Formula & Symmetry & Case & Method & Remark & Vacuum work function [eV] \\
\hline
NiCoRu₂ & Pmmm, orthorhombic & (110)-oriented surface, thickness t = 6.3 Å & DFT-r2SCAN & doubtful & 5.05 \\
Al₂CuS₄ & - & point defect Zn_Al (4-fold site) in a sheet, on 1 of 8 sublattice sites & DFT-PBEsol & doubtful & 6.65 \\
Ga₈LaNa & C2/m, monoclinic & (010)-oriented surface, thickness t = 8.9 Å & DFT-PBE & - & 3.89 \\
TiGeSi & C2/c, monoclinic & (001)-oriented surface, thickness t = 4.4 Å & DFT-PBEsol & - & 3.97 \\
Heusler SnFe₂Ti & - & (110)-oriented surface, thickness t = 4.2 Å & DFT-r2SCAN & doubtful & 4.23 \\
RuMo & P-6m2, hexagonal & (11-20)-oriented surface, thickness t = 6.8 Å & DFT-PBEsol & - & 4.24 \\
Nb₃HfN₄ & Imm2, orthorhombic & (100)-oriented surface, thickness t = 7.5 Å & DFT-PBE & - & 3.95 \\
Zr₂HfN₃ & Immm, orthorhombic & (001)-oriented surface, thickness t = 4.8 Å & DFT-PBEsol & - & 3.19 \\
CoNi2Si6 & I4/mmm & (100) surface, 3.8 Å film & DFT-PBEsol & - & 4.70 \\
HfSc₂SrGe₂ & I4mm, tetragonal & (100)-oriented surface, thickness t = 8.5 Å & DFT-PBE & - & 2.60 \\
Zr₃Hf & P6₃/mmc, hexagonal & (0001)-oriented surface, thickness t = 7.6 Å & DFT-PBEsol & - & 4.36 \\
In2SbBi & P4mm & sheet, 1 layer & PBEsol+D3 & - & 4.49 \\